- BaPt₄Si₄ in I4/m, Sr_Ba, sublattice concentration 1/4: PET-MAD-S 1.6 (machine-learned potential) substitution energy 0.02 eV